{"formula": "InAl2As3", "sg": "P3m1", "case": "on the lattice of InAl2Sb3", "xc": "DFT-PBE", "elastic constant C44 [GPa]": 23.10, "Poisson's ratio (Hill average)": -0.001, "longitudinal speed of sound in a polycrystal [km/s]": 3.779, "transverse speed of sound in a polycrystal [km/s]": 2.673, "elastic Debye temperature [K]": 270.8}